Relaxed structures from a DFT study of these cases:
- a Si dangling bond (backed by two Si and one Ge, a model of the Pb1 centre) with added O near the interface of SiO2 on Si0.75Ge0.25(001) strained to Si
- a Si dangling bond (backed by two Si and one Ge, a model of the Pb1 centre) near the interface of SiO2 on Si0.75Ge0.25(001) strained to Si

They can include metastable forms and reference structures, such as a clean host or a free molecule. Learned potentials proposed many of the starting structures, and made any amorphous part.

A periodic cell (Ge20H5O70Si113, charge +1), relaxed in HSE06:
208
Lattice="10.8886 0 0 0 10.8886 0 0.5327 0.1803 30.2467" pbc="T T T"
O 2.827 8.202 0.178
O 8.313 2.718 0.267
Si 4.421 4.086 0.635
Si 1.679 7.098 0.609
Si 3.959 9.315 0.634
Si 1.292 1.266 0.706
Si 7.261 1.548 0.76
Si 7.453 7.385 0.787
Si 9.163 9.092 0.767
Si 9.427 3.781 0.863
Si 2.829 5.412 1.844
Si 2.836 0.045 1.968
Si 8.305 5.529 1.987
Si 0.104 8.194 1.98
Si 5.58 8.21 1.964
Si 5.681 2.746 2.056
Si 8.299 10.85 2.1
Si 0.041 2.597 2.173
Si 4.194 1.42 3.331
Si 1.483 4.086 3.303
Si 4.184 6.793 3.264
Si 1.459 9.575 3.337
Si 6.969 4.163 3.396
Si 9.679 6.824 3.382
Si 6.838 9.577 3.409
Si 9.592 1.3 3.526
Si 2.85 2.789 4.701
Ge 5.504 5.466 4.741
Si 2.845 8.198 4.65
Si 8.275 8.217 4.703
Ge 5.483 0.046 4.789
Si 8.284 2.787 4.778
Ge 0.116 5.427 4.753
Ge 0.103 10.843 4.835
Ge 1.476 1.443 6.14
Ge 1.488 6.876 6.119
Ge 6.902 6.883 6.129
Si 4.111 9.541 6.137
Ge 6.885 1.458 6.17
Si 4.141 4.121 6.151
Si 9.617 4.106 6.179
Si 9.566 9.521 6.183
Si 8.245 0.049 7.532
Si 5.493 2.807 7.541
Si 10.967 2.776 7.548
Si 2.817 5.497 7.529
Si 8.25 5.486 7.514
Si 5.5 8.24 7.513
Si 10.95 8.201 7.52
Si 2.794 10.923 7.52
Si 4.113 1.447 8.86
Si 9.573 1.435 8.897
Si 1.45 4.137 8.882
Si 6.875 4.152 8.885
Si 4.142 6.896 8.887
Si 9.577 6.868 8.873
Si 1.411 9.577 8.869
Si 6.854 9.6 8.876
Ge 5.451 0.083 10.246
Ge 10.926 5.479 10.248
Si 2.791 8.273 10.245
Si 8.224 8.25 10.218
Si 2.809 2.812 10.26
Si 8.229 2.821 10.261
Ge 5.485 5.506 10.278
Ge 10.921 10.928 10.275
Ge 1.434 6.889 11.635
Ge 1.437 1.456 11.658
Ge 6.792 1.507 11.662
Si 4.117 4.155 11.696
Si 9.562 4.152 11.672
Ge 6.874 6.924 11.668
Si 9.511 9.577 11.651
Si 4.07 9.655 11.667
Si 10.926 2.806 13.014
Si 8.232 5.529 13.048
Si 10.891 8.221 12.978
Si 5.442 8.312 12.985
Si 8.134 10.964 12.977
Si 2.765 0.119 13.116
Si 5.448 2.862 13.136
Si 2.759 5.502 13.06
Si 9.479 1.459 14.268
Si 4.075 7.001 14.334
Si 1.313 9.582 14.328
Si 1.387 4.131 14.411
Si 9.594 6.881 14.401
Si 6.729 9.679 14.376
Si 4.063 1.542 14.538
Si 6.895 4.218 14.453
Si 8.327 8.437 15.61
Si 10.79 10.949 15.571
Ge 5.574 5.748 15.743
Si 2.665 8.285 15.72
Si 8.304 2.854 15.775
Ge 10.917 5.484 15.83
Ge 5.457 0.172 15.891
Si 2.877 3.085 15.925
O 0.9 1.157 16.262
Ge 6.691 7.49 16.918
Si 7.155 1.354 17.122
Si 3.993 4.723 17.109
Si 1.611 6.699 17.093
Si 3.876 9.714 17.092
Si 9.309 9.98 17.072
Si 9.934 3.819 17.253
Si 0.709 2.166 17.517
O 2.218 2.764 17.454
O 8.215 0.192 17.603
O 2.844 5.767 17.637
H 2.978 10.598 17.887
O 6.65 2.247 18.387
O 4.704 4.051 18.4
O 0.774 7.262 18.368
O 9.858 9.195 18.387
Si 5.346 8.657 18.544
O 11.188 1.263 18.786
O 9.553 4.272 18.816
O 7.089 4.859 19.043
Si 6.067 3.58 19.107
O 9.088 6.798 19.073
Si 10.356 7.84 19.114
O 5.978 9.91 19.379
Si 8.564 5.326 19.576
O 4.953 7.505 19.616
Si 10.963 1.278 20.386
O 5.747 3.155 20.618
O 10.852 8.202 20.603
O 9.386 1.255 20.771
O 0.741 2.635 20.906
Si 5.754 10.378 20.93
O 4.704 0.707 21.045
O 0.714 10.785 20.955
O 8.458 5.44 21.191
Si 4.949 7.519 21.249
O 3.274 2.821 21.433
Si 4.759 2.256 21.541
O 7.124 10.959 21.491
O 1.782 4.97 21.634
Si 10.917 9.468 21.614
O 3.454 7.106 21.679
O 5.255 9.048 21.716
O 6.083 6.505 21.783
Si 8.639 0.347 21.889
Si 1.815 3.349 21.867
O 9.384 9.81 21.986
Si 7.403 5.785 22.404
Si 2.597 6.04 22.534
O 0.837 9.107 22.943
O 5.341 2.36 23.042
O 7.048 4.379 23.093
O 8.705 1.087 23.303
O 1.394 2.923 23.358
O 3.679 5.179 23.367
O 7.998 6.792 23.523
O 1.635 6.755 23.603
Si 6.221 3.33 23.996
H 1.805 3.331 24.125
Si 0.834 8.042 24.154
O 10.238 7.595 24.546
Si 8.148 1.145 24.811
O 7.177 2.425 24.916
Si 3.967 5.039 24.941
Si 8.762 7.106 24.923
O 5.288 4.139 25.028
O 7.329 10.671 25.145
O 1.522 8.699 25.436
O 2.685 4.255 25.555
O 4.165 6.492 25.591
O 9.415 1.369 25.778
O 8.816 5.713 25.756
O 8.071 8.261 25.841
O 5.553 8.731 25.96
Si 7 9.446 26.156
H 2.95 10.627 26.213
O 0.813 2.658 26.437
Si 4.629 7.599 26.676
Si 2.244 9.431 26.682
Si 10.218 2.183 26.911
Si 2.079 3.55 26.881
Si 9.043 5.128 27.246
O 9.402 3.543 27.263
O 3.326 8.352 27.271
O 3.221 2.614 27.519
O 6.992 10.118 27.646
O 5.415 4.107 27.697
O 5.466 6.79 27.809
O 1.14 9.884 27.783
O 1.698 4.713 27.92
O 10.267 5.982 27.902
O 5.427 1.403 27.987
O 10.416 1.133 28.129
O 7.691 5.356 28.094
Si 4.646 2.791 28.253
Si 6.109 5.412 28.372
Si 6.216 0.181 28.713
Si 0.627 5.513 28.821
Si 11.084 10.706 28.81
O 9.964 9.709 29.434
O 1.412 6.735 29.523
O 5.161 10.16 29.541
H 7.696 7.341 29.6
O 7.27 0.898 29.701
O 4.429 3.108 29.83
O 10.911 4.494 29.904
H 2.34 2.401 29.968
O 5.829 5.33 29.972
O 1.028 0.29 30.108

A periodic cell (Ge20H5O70Si113, net moment 1 μB), relaxed in HSE06:
208
Lattice="10.8886 0 0 0 10.8886 0 0.5327 0.1803 30.2467" pbc="T T T"
O 2.819 8.212 0.175
O 8.305 2.727 0.267
Si 4.415 4.091 0.639
Si 1.674 7.106 0.611
Si 3.952 9.324 0.636
Si 1.285 1.275 0.709
Si 7.254 1.554 0.762
Si 7.447 7.393 0.791
Si 9.158 9.098 0.772
Si 9.416 3.789 0.87
Si 2.824 5.421 1.844
Si 2.829 0.053 1.97
Si 8.296 5.538 1.994
Si 0.099 8.201 1.983
Si 5.573 8.22 1.965
Si 5.674 2.752 2.059
Si 8.294 10.859 2.1
Si 10.922 2.606 2.175
Si 4.187 1.428 3.335
Si 1.476 4.097 3.304
Si 4.177 6.803 3.266
Si 1.452 9.584 3.341
Si 6.96 4.171 3.401
Si 9.672 6.833 3.386
Si 6.831 9.589 3.409
Si 9.585 1.309 3.528
Si 2.843 2.8 4.703
Ge 5.496 5.478 4.745
Si 2.84 8.208 4.654
Si 8.269 8.23 4.704
Ge 5.479 0.057 4.793
Si 8.278 2.796 4.781
Ge 0.112 5.438 4.756
Ge 0.097 10.854 4.838
Ge 1.469 1.456 6.142
Ge 1.483 6.888 6.125
Ge 6.894 6.9 6.129
Si 4.106 9.552 6.139
Ge 6.879 1.469 6.175
Si 4.133 4.132 6.154
Si 9.611 4.117 6.18
Si 9.56 9.534 6.186
Si 2.789 0.048 7.519
Si 8.24 0.061 7.538
Si 5.487 2.821 7.543
Si 2.812 5.509 7.535
Si 8.243 5.503 7.509
Si 10.945 8.214 7.523
Si 5.494 8.254 7.519
Si 10.962 2.789 7.551
Si 4.107 1.458 8.861
Si 9.568 1.451 8.903
Si 1.442 4.15 8.888
Si 6.87 4.174 8.88
Si 4.138 6.908 8.894
Si 9.569 6.88 8.873
Si 1.407 9.591 8.868
Si 6.849 9.612 8.882
Ge 5.445 0.099 10.249
Si 2.782 8.287 10.248
Si 8.221 8.261 10.223
Si 2.806 2.824 10.263
Si 8.223 2.848 10.255
Ge 5.486 5.521 10.285
Ge 10.916 5.494 10.251
Ge 10.922 10.942 10.277
Ge 6.788 1.544 11.647
Ge 1.417 6.905 11.634
Ge 1.435 1.471 11.665
Si 4.111 4.17 11.699
Si 9.553 4.17 11.682
Ge 6.874 6.937 11.681
Si 9.509 9.597 11.651
Si 4.067 9.665 11.667
Si 8.121 0.106 12.947
Si 10.922 2.82 13.021
Si 2.753 5.527 13.05
Si 10.877 8.233 12.988
Si 5.439 8.332 12.986
Si 2.765 0.128 13.118
Si 5.448 2.882 13.14
Si 8.231 5.544 13.072
Si 9.474 1.461 14.263
Si 4.092 6.989 14.327
Si 1.32 9.583 14.33
Si 6.764 9.7 14.345
Si 1.39 4.149 14.41
Si 9.571 6.921 14.433
Si 4.072 1.544 14.54
Si 6.876 4.24 14.477
Si 8.236 8.435 15.628
Si 10.775 10.933 15.568
Si 2.692 8.287 15.707
Si 8.3 2.859 15.773
Ge 10.915 5.502 15.832
Ge 5.587 5.807 15.75
Ge 5.475 0.159 15.873
Si 2.885 3.093 15.919
O 0.881 1.148 16.259
Si 7.165 1.341 17.118
Si 4.027 4.729 17.081
Si 1.639 6.701 17.081
Ge 6.856 7.313 17.121
Si 3.926 9.685 17.094
Si 9.291 9.943 17.054
Si 9.937 3.821 17.245
O 2.218 2.756 17.439
Si 0.707 2.166 17.505
O 8.238 0.194 17.606
O 2.857 5.752 17.622
H 3.011 10.583 17.856
O 6.658 2.222 18.397
O 4.728 4.047 18.38
O 0.823 7.272 18.369
O 9.865 9.171 18.376
Si 5.408 8.6 18.51
O 11.206 1.275 18.793
O 9.566 4.252 18.82
Si 6.073 3.558 19.106
O 7.113 4.815 19.105
Si 10.405 7.841 19.12
O 9.178 6.769 19.167
O 6.013 9.867 19.377
Si 8.591 5.305 19.6
O 4.901 7.511 19.62
Si 10.955 1.3 20.383
O 5.714 3.131 20.613
O 10.928 8.241 20.596
O 9.376 1.258 20.76
O 0.703 2.667 20.919
Si 5.761 10.354 20.907
O 4.697 0.676 21.026
O 0.723 10.832 20.993
O 8.466 5.41 21.224
Si 4.941 7.52 21.238
O 3.244 2.78 21.445
Si 4.736 2.222 21.526
O 7.115 10.96 21.497
O 1.794 4.974 21.628
Si 10.937 9.493 21.614
O 3.451 7.124 21.712
O 5.27 9.039 21.726
O 6.072 6.494 21.77
Si 8.634 0.34 21.871
Si 1.8 3.354 21.868
O 9.389 9.806 21.962
Si 7.384 5.77 22.398
Si 2.592 6.046 22.536
O 5.317 2.331 23.034
O 0.829 9.13 22.964
O 7.009 4.372 23.099
O 8.713 1.069 23.297
O 1.37 2.951 23.366
O 3.666 5.178 23.377
O 7.963 6.778 23.533
O 1.615 6.752 23.601
Si 6.192 3.305 23.983
H 1.793 3.358 24.127
Si 0.814 8.04 24.15
O 10.214 7.594 24.532
Si 8.145 1.137 24.795
O 7.162 2.407 24.9
Si 3.959 5.029 24.945
Si 8.744 7.098 24.917
O 5.257 4.097 25.032
O 7.334 10.661 25.145
O 1.493 8.673 25.453
O 2.665 4.27 25.566
O 4.18 6.478 25.599
O 9.407 1.376 25.772
O 8.812 5.708 25.756
O 8.059 8.249 25.85
O 5.544 8.734 25.966
Si 6.996 9.443 26.158
H 2.936 10.607 26.196
O 0.806 2.658 26.447
Si 4.628 7.595 26.678
Si 2.231 9.416 26.68
Si 10.208 2.182 26.909
Si 2.071 3.552 26.888
Si 9.04 5.128 27.246
O 9.395 3.543 27.268
O 3.318 8.342 27.269
O 3.22 2.619 27.516
O 6.987 10.121 27.647
O 5.415 4.115 27.698
O 5.466 6.797 27.818
O 1.139 9.885 27.788
O 1.693 4.708 27.937
O 10.266 5.982 27.898
O 5.425 1.409 27.985
O 10.403 1.127 28.123
O 7.691 5.361 28.098
Si 4.644 2.797 28.252
Si 6.109 5.418 28.378
Si 6.212 0.186 28.713
Si 0.621 5.518 28.827
Si 11.079 10.707 28.811
O 9.961 9.71 29.435
O 1.406 6.744 29.522
O 5.153 10.168 29.539
H 7.693 7.35 29.603
O 7.265 0.905 29.7
O 4.425 3.115 29.828
O 10.897 4.506 29.91
H 2.334 2.409 29.969
O 5.828 5.332 29.976
O 1.021 0.302 30.104

A periodic cell (Ge20H5O70Si113, charge -1), relaxed in HSE06:
208
Lattice="10.8886 0 0 0 10.8886 0 0.5327 0.1803 30.2467" pbc="T T T"
O 2.834 8.212 0.165
O 8.318 2.726 0.259
Si 4.431 4.085 0.627
Si 1.691 7.105 0.605
Si 3.966 9.326 0.628
Si 1.296 1.278 0.7
Si 7.268 1.551 0.754
Si 7.46 7.393 0.787
Si 9.174 9.095 0.766
Si 9.426 3.789 0.87
Si 2.841 5.418 1.835
Si 2.84 0.054 1.962
Si 8.306 5.538 1.991
Si 0.115 8.198 1.978
Si 5.586 8.222 1.959
Si 5.686 2.748 2.051
Si 8.309 10.858 2.093
Si 0.046 2.606 2.17
Si 4.197 1.428 3.329
Si 1.489 4.098 3.297
Si 4.19 6.804 3.26
Si 1.464 9.585 3.336
Si 6.968 4.171 3.395
Si 9.685 6.834 3.382
Si 6.844 9.591 3.403
Si 9.597 1.309 3.524
Si 2.853 8.21 4.649
Si 2.855 2.803 4.697
Ge 5.508 5.48 4.742
Si 8.281 8.233 4.7
Ge 5.492 0.06 4.788
Si 8.289 2.798 4.776
Ge 0.126 5.441 4.752
Ge 0.11 10.856 4.835
Ge 1.481 1.46 6.138
Ge 1.496 6.892 6.122
Ge 6.906 6.904 6.125
Si 4.119 9.555 6.134
Ge 6.89 1.473 6.173
Si 4.143 4.136 6.151
Si 9.623 4.12 6.175
Si 9.571 9.537 6.183
Si 2.803 0.053 7.514
Si 8.252 0.065 7.537
Si 5.498 2.827 7.541
Si 10.973 2.795 7.548
Si 2.825 5.513 7.534
Si 8.257 5.508 7.504
Si 10.956 8.219 7.521
Si 5.506 8.258 7.516
Si 4.119 1.464 8.857
Si 9.58 1.458 8.901
Si 1.452 4.157 8.887
Si 6.882 4.182 8.876
Si 4.151 6.913 8.892
Si 9.581 6.884 8.871
Si 1.419 9.599 8.864
Si 6.861 9.617 8.882
Ge 5.459 0.109 10.248
Si 2.792 8.294 10.242
Si 8.233 8.265 10.223
Ge 10.936 0.062 10.275
Si 2.816 2.83 10.261
Si 8.234 2.857 10.254
Ge 5.502 5.53 10.286
Ge 10.927 5.501 10.254
Ge 6.802 1.555 11.647
Ge 1.429 6.915 11.633
Si 9.523 9.605 11.647
Ge 1.446 1.481 11.669
Si 4.124 4.174 11.694
Si 9.561 4.179 11.687
Ge 6.889 6.944 11.688
Si 4.078 9.673 11.66
Si 8.132 0.112 12.943
Si 10.929 2.828 13.028
Si 2.775 5.542 13.042
Si 10.885 8.24 12.988
Si 5.449 8.346 12.981
Si 2.778 0.134 13.117
Si 5.463 2.895 13.142
Si 8.245 5.551 13.087
Si 9.477 1.464 14.271
Si 4.123 6.987 14.325
Si 1.331 9.592 14.328
Si 6.787 9.703 14.34
Si 1.402 4.173 14.401
Si 9.56 6.963 14.445
Si 4.087 1.552 14.538
Si 6.861 4.271 14.494
Si 10.77 10.919 15.574
Si 2.724 8.299 15.686
Si 8.161 8.399 15.67
Si 8.293 2.873 15.772
Ge 10.924 5.532 15.82
Ge 5.655 5.904 15.779
Ge 5.49 0.156 15.863
Si 2.907 3.118 15.905
O 0.873 1.136 16.267
Si 4.084 4.755 17.039
Si 9.28 9.903 17.042
Si 7.18 1.328 17.121
Si 1.679 6.711 17.061
Si 4.011 9.623 17.097
Si 9.938 3.848 17.219
Ge 7.159 7.049 17.317
O 2.223 2.771 17.411
Si 0.71 2.185 17.488
O 8.269 0.195 17.6
O 2.887 5.747 17.594
H 3.103 10.504 17.893
O 4.772 4.043 18.334
O 6.66 2.176 18.419
O 0.894 7.298 18.36
Si 5.566 8.499 18.425
O 9.884 9.147 18.37
O 0.347 1.313 18.802
O 9.574 4.28 18.788
Si 6.068 3.516 19.121
Si 10.497 7.864 19.145
O 7.134 4.723 19.242
O 6.067 9.816 19.336
O 9.339 6.763 19.364
Si 8.614 5.317 19.614
O 4.945 7.477 19.571
Si 10.943 1.356 20.379
O 5.612 3.081 20.601
O 11.092 8.341 20.577
O 9.358 1.271 20.727
Si 5.779 10.311 20.846
O 0.636 2.743 20.926
O 4.681 0.608 20.997
O 0.744 10.935 21.056
Si 4.975 7.494 21.178
O 8.493 5.378 21.26
Si 4.683 2.145 21.519
O 3.173 2.674 21.506
O 7.11 10.954 21.469
O 1.839 4.975 21.592
Si 10.986 9.559 21.616
O 3.479 7.123 21.67
O 5.313 9.002 21.691
Si 8.631 0.331 21.826
O 6.076 6.456 21.753
Si 1.767 3.367 21.874
O 9.411 9.808 21.905
Si 7.379 5.73 22.387
Si 2.616 6.061 22.497
O 5.293 2.267 23.022
O 0.825 9.194 23.003
O 6.975 4.335 23.089
O 8.719 1.042 23.268
O 1.292 3.035 23.379
O 3.669 5.193 23.368
O 7.927 6.737 23.55
O 1.621 6.779 23.541
Si 6.164 3.256 23.956
H 1.744 3.425 24.13
Si 0.808 8.041 24.125
O 10.207 7.575 24.482
Si 8.156 1.121 24.764
O 7.15 2.371 24.876
Si 3.963 5.017 24.928
Si 8.745 7.074 24.899
O 5.224 4.036 25.015
O 7.367 10.637 25.137
O 1.471 8.613 25.469
O 2.653 4.292 25.562
O 4.219 6.454 25.598
O 9.418 1.384 25.739
O 8.842 5.691 25.75
O 8.078 8.224 25.852
O 5.564 8.725 25.962
H 2.928 10.568 26.149
Si 7.021 9.426 26.15
O 0.823 2.648 26.446
Si 4.651 7.581 26.67
Si 2.233 9.383 26.663
Si 10.219 2.172 26.888
Si 2.085 3.549 26.879
Si 9.064 5.118 27.239
O 9.412 3.531 27.267
O 3.335 8.324 27.254
O 3.25 2.62 27.488
O 7.006 10.111 27.64
O 5.449 4.11 27.686
O 5.49 6.794 27.818
O 1.163 9.872 27.785
O 10.293 5.971 27.888
O 5.446 1.404 27.972
O 1.714 4.687 27.951
O 10.407 1.103 28.093
O 7.719 5.36 28.095
Si 4.669 2.796 28.232
Si 6.136 5.414 28.372
Si 6.231 0.18 28.702
Si 0.641 5.511 28.827
Si 11.094 10.698 28.797
O 9.98 9.701 29.428
O 1.425 6.741 29.514
O 5.169 10.167 29.529
H 7.708 7.352 29.598
O 7.283 0.901 29.689
O 4.441 3.116 29.808
O 10.909 4.51 29.913
H 2.35 2.415 29.965
O 5.851 5.324 29.968
O 1.032 0.313 30.084

A periodic cell (Ge20H5O70Si113, charge -1), relaxed in HSE06:
208
Lattice="10.8886 0 0 0 10.8886 0 0.5327 0.1803 30.2467" pbc="T T T"
O 2.826 8.205 0.171
O 8.318 2.718 0.266
Si 4.434 4.098 0.63
Si 1.677 7.099 0.604
Si 3.955 9.321 0.634
Si 1.292 1.286 0.716
Si 7.261 1.551 0.761
Si 7.461 7.39 0.789
Si 9.165 9.104 0.771
Si 9.43 3.786 0.859
Si 2.838 5.418 1.841
Si 2.833 0.048 1.97
Si 8.314 5.534 1.991
Si 0.11 8.2 1.979
Si 5.585 8.217 1.962
Si 5.688 2.757 2.058
Si 8.302 10.857 2.106
Si 0.045 2.614 2.18
Si 4.202 1.423 3.331
Si 1.496 4.094 3.309
Si 4.197 6.796 3.267
Si 1.468 9.574 3.345
Si 6.981 4.165 3.403
Si 9.691 6.828 3.387
Si 6.846 9.578 3.415
Si 9.602 1.305 3.53
Si 2.861 2.791 4.708
Si 2.861 8.2 4.657
Si 8.287 8.219 4.713
Ge 5.496 0.051 4.794
Si 8.298 2.788 4.787
Ge 0.134 5.436 4.762
Ge 5.519 5.471 4.751
Ge 0.116 10.848 4.843
Ge 1.511 6.878 6.133
Ge 6.921 6.883 6.146
Si 4.131 9.54 6.144
Ge 1.493 1.444 6.153
Ge 6.902 1.455 6.181
Si 4.158 4.119 6.16
Si 9.636 4.106 6.185
Si 9.585 9.522 6.193
Si 8.265 0.047 7.547
Si 2.84 5.496 7.544
Si 8.276 5.483 7.527
Si 5.519 8.241 7.53
Si 10.975 8.204 7.532
Si 2.817 10.922 7.529
Si 5.512 2.805 7.552
Si 10.985 2.78 7.562
Si 4.139 1.438 8.873
Si 9.594 1.436 8.914
Si 1.47 4.139 8.899
Si 6.9 4.146 8.895
Si 4.168 6.89 8.908
Si 9.611 6.862 8.885
Si 1.441 9.575 8.884
Si 6.881 9.594 8.895
Si 8.26 8.239 10.23
Ge 5.48 0.079 10.267
Si 2.836 2.809 10.267
Si 8.245 2.816 10.284
Ge 5.525 5.503 10.297
Ge 10.96 5.485 10.28
Si 2.814 8.267 10.268
Ge 10.953 10.93 10.286
Ge 1.469 1.457 11.674
Ge 6.821 1.5 11.696
Si 4.149 4.145 11.702
Si 9.577 4.157 11.691
Ge 1.466 6.891 11.68
Ge 6.926 6.909 11.694
Si 4.116 9.631 11.687
Si 9.548 9.573 11.657
Si 10.945 2.808 13.021
Si 10.904 8.226 13.017
Si 5.504 8.299 13.007
Si 8.156 10.927 12.987
Si 2.806 0.106 13.114
Si 2.835 5.513 13.078
Si 8.272 5.522 13.108
Si 5.472 2.867 13.163
Si 9.501 1.435 14.257
Si 1.371 9.577 14.34
Si 1.418 4.152 14.388
Si 4.219 6.938 14.38
Si 6.835 9.609 14.419
Si 4.097 1.51 14.549
Si 6.89 4.229 14.51
Si 9.593 6.926 14.476
Si 10.801 10.92 15.567
Si 2.781 8.267 15.666
Si 8.306 2.818 15.763
Ge 10.979 5.52 15.826
Si 8.225 8.31 15.802
Ge 5.518 0.117 15.863
Si 2.875 3.07 15.887
Ge 5.713 5.809 15.891
O 0.844 1.157 16.3
Si 4.064 4.658 17.05
Si 7.191 1.279 17.133
Si 1.745 6.711 17.062
Si 4.03 9.603 17.092
Si 9.355 9.902 17.068
Si 9.894 3.882 17.185
O 2.178 2.799 17.403
Si 0.663 2.22 17.512
Ge 7.128 7.048 17.503
O 8.286 0.148 17.601
O 2.925 5.715 17.591
H 3.119 10.483 17.881
O 4.655 3.836 18.314
O 1.071 7.421 18.347
O 6.61 2.055 18.435
O 10.062 9.262 18.39
Si 5.495 8.508 18.535
O 9.383 4.45 18.623
O 11.198 1.358 18.832
Si 5.994 3.408 19.104
O 6.993 4.631 19.136
Si 10.652 7.941 19.142
Si 8.368 5.608 19.289
O 9.531 6.839 19.261
O 5.988 9.828 19.423
O 4.826 7.503 19.652
Si 10.875 1.392 20.405
O 5.543 3.022 20.597
O 11.228 8.406 20.587
O 9.287 1.256 20.722
Si 5.701 10.324 20.94
O 0.527 2.793 20.958
O 8.202 5.745 20.972
O 4.602 0.611 21.102
O 0.715 11.009 21.109
Si 4.804 7.533 21.265
O 3.084 2.699 21.513
O 7.059 10.923 21.547
Si 4.594 2.169 21.557
O 1.74 5.005 21.596
Si 11.001 9.598 21.631
O 3.289 7.209 21.715
Si 8.601 0.295 21.831
O 5.197 9.026 21.771
Si 1.68 3.4 21.89
O 5.826 6.467 21.896
O 9.402 9.78 21.851
Si 7.266 5.82 22.27
Si 2.478 6.092 22.527
O 7.034 4.339 22.905
O 5.212 2.368 23.048
O 0.804 9.248 23.043
O 8.741 0.981 23.282
O 1.228 3.076 23.405
O 3.556 5.229 23.371
O 7.856 6.751 23.49
O 1.475 6.775 23.585
Si 6.198 3.356 23.866
H 1.762 3.395 24.136
Si 0.718 8.08 24.147
O 10.09 7.678 24.453
Si 8.127 1.152 24.75
O 7.17 2.446 24.781
Si 8.649 7.111 24.845
O 5.338 4.24 24.922
Si 3.966 5.067 24.904
O 7.281 10.708 25.155
O 1.377 8.606 25.513
O 2.745 4.223 25.574
O 4.13 6.513 25.586
O 8.804 5.745 25.723
O 9.373 1.405 25.751
O 7.96 8.248 25.801
O 5.472 8.79 25.978
Si 6.943 9.469 26.138
H 2.863 10.567 26.112
O 0.804 2.665 26.43
Si 4.58 7.62 26.67
Si 2.169 9.4 26.668
Si 10.193 2.205 26.876
Si 2.077 3.548 26.877
O 9.393 3.575 27.233
Si 9.024 5.158 27.206
O 3.268 8.35 27.278
O 3.189 2.602 27.56
O 6.976 10.119 27.644
O 5.376 4.12 27.669
O 5.431 6.808 27.796
O 1.123 9.921 27.796
O 1.676 4.728 27.894
O 10.243 5.999 27.897
O 5.426 1.415 27.979
O 7.662 5.372 28.048
O 10.377 1.154 28.102
Si 4.634 2.796 28.25
Si 6.083 5.426 28.339
Si 6.21 0.19 28.708
Si 0.609 5.521 28.805
Si 11.057 10.745 28.805
O 9.95 9.739 29.439
O 1.402 6.734 29.52
O 5.15 10.175 29.54
H 7.713 7.338 29.601
O 7.264 0.905 29.7
O 4.449 3.111 29.831
O 10.902 4.494 29.886
O 5.826 5.336 29.944
H 2.364 2.425 29.995
O 0.998 0.348 30.096
